Calculated properties

1. hydroxylated α-Al$_2$O$_3$(0001) (15.3 bridging OH/nm²), C atom (in C8H8O2Ru; bonded to H, 2 C and Ru; C-C 1.43 to 1.52 Å, C-Ru 2.25 Å; one of 2 alike) of the adsorbed product of the step Ru(chd)(CO)3 → Ru(chd)(CO)2* + CO (chd = 1,3-cyclohexadiene), coverage 0.73 per nm²: r²SCAN ΔSCF on r²SCAN+rVV10 geometries (remark: not checked against measurements; the product may have lower forms) core-level C 1s binding-energy shift (relative to C bonded to H, 2 C and Ru in gaseous Ru(chd)(CO)3, C-C 1.43 to 1.51 Å, C-Ru 2.22 Å) -1.62 eV, initial-state part of the C 1s shift (relative to C bonded to H, 2 C and Ru in gaseous Ru(chd)(CO)3, C-C 1.43 to 1.51 Å, C-Ru 2.22 Å) -0.79 eV, final-state (screening) part of the C 1s shift (relative to C bonded to H, 2 C and Ru in gaseous Ru(chd)(CO)3, C-C 1.43 to 1.51 Å, C-Ru 2.22 Å) -0.83 eV
2. amorphous Si3N4 with 4.3 F and 4.3 NH per nm², C atom (bonded to 3 H and Al; one of 3 alike) of intact adsorbed AlMe3, coverage 0.86 per nm²: PBEsol ΔSCF on r²SCAN+rVV10 geometries (remark: not checked against measurements; one small patch, and a learned potential made the glass; the surface is metastable, as it has a lower form) core-level C 1s binding-energy shift (relative to C bonded to 3 H and Al in gaseous AlMe3) -1.97 eV
3. monoclinic HfO$_2$($\bar{1}$11) fluorinated to 18.3 F atoms/nm², C atom (bonded to 2 O and C) of intact adsorbed CF3COOH, coverage 0.76 per nm²: HSE06 ΔSCF on r²SCAN+rVV10 geometries (remark: not checked against measurements; the surface is metastable, as it has a lower form; a bond of the surface opens; less sure, as electrons probably drifted into a level that the hole pulls down) core-level C 1s binding-energy shift (relative to C bonded to 2 O and C in gaseous CF3COOH) 0.43 eV
4. α-cristobalite SiO2(101) with 4.9 single silanols per nm², C atom (in C10H28GeO2SbSi2; bonded to 3 H and C; one of 2 alike) of the adsorbed product of the step O-Ge(OEt)3* + Sb(SiMe3)3 → O-Ge(OEt)2(Sb(SiMe3)2)* + SiMe3(OEt) (earlier: Ge(OEt)4 binds at O-H and loses OEt as EtOH), coverage 0.61 per nm²: HSE06 ΔSCF on r²SCAN+rVV10 geometries (remark: not checked against measurements; the product may have lower forms; less sure, as electrons probably drifted into a level that the hole pulls down) core-level C 1s binding-energy shift (relative to C bonded to 3 H and C in gaseous Ge(OEt)4) -0.13 eV
5. Mo(110) (clean surface), C atom (bonded to H, 2 C and Mg; one of 2 alike) of intact adsorbed MgCp2, coverage 0.89 per nm²: r²SCAN ΔSCF on r²SCAN+rVV10 geometries (remark: not checked against measurements; partly dissociated, with a bond stretched by over 18%) core-level C 1s binding-energy shift (relative to C bonded to H, 2 C and Mg in gaseous MgCp2, after adding the adsorbate-free surface's work function) -0.74 eV, initial-state part of the C 1s shift (relative to C bonded to H, 2 C and Mg in gaseous MgCp2, after adding the adsorbate-free surface's work function) 1.79 eV
6. Ru(0001) (clean surface), C atom (bonded to 3 H and B, and to Ru of the surface; one of 3 alike) of intact adsorbed BMe3, coverage 0.99 per nm²: PBEsol ΔSCF on r²SCAN+rVV10 geometries (remark: not checked against measurements) core-level C 1s binding-energy shift (relative to C bonded to 3 H and B in gaseous BMe3, after adding the adsorbate-free surface's work function) -1.07 eV
7. In$_2$O$_3$(111) (bixbyite, hydroxylated, bridging OH: 3.4 nm⁻²), C atom (in C9H17N2Zr; bonded to H, 2 C and Zr; one of 5 alike) of the adsorbed product of the step O-H* + ZrCp(NMe2)3 → O-Zr(C5H5)(NMe2)2* + HNMe2, coverage 0.56 per nm²: r²SCAN ΔSCF on r²SCAN+rVV10 geometries (remark: not checked against measurements; the product may have lower forms) core-level C 1s binding-energy shift (relative to C bonded to H, 2 C and Zr in gaseous ZrCp(NMe2)3) -0.33 eV, initial-state part of the C 1s shift (relative to C bonded to H, 2 C and Zr in gaseous ZrCp(NMe2)3) 0.43 eV, final-state (screening) part of the C 1s shift (relative to C bonded to H, 2 C and Zr in gaseous ZrCp(NMe2)3) -0.76 eV
8. hydroxylated anatase TiO$_2$ (001) facet with 4.7 singly coordinated OH groups per nm², C atom (in C3H9O3Ti; bonded to 3 H and O; one of 3 alike) of the adsorbed product of the step O-H* + Ti(OMe)4 → O-Ti(OMe)3* + MeOH, coverage 0.78 per nm²: r²SCAN ΔSCF on r²SCAN+rVV10 geometries (remark: not checked against measurements; the real surface's full reconstruction is left out; the product may have lower forms) core-level C 1s binding-energy shift (relative to C bonded to 3 H and O in gaseous Ti(OMe)4) -0.20 eV, initial-state part of the C 1s shift (relative to C bonded to 3 H and O in gaseous Ti(OMe)4) 1.03 eV, final-state (screening) part of the C 1s shift (relative to C bonded to 3 H and O in gaseous Ti(OMe)4) -1.23 eV